{"compound": "Sc3InN4", "space_group": "P2/c", "method": "r2SCAN", "unit cell dimension a [Å]": 5.561, "cell length b [Å]": 6.438, "c-axis length [Å]": 5.581, "conventional unit-cell parameter β [deg]": 109.5}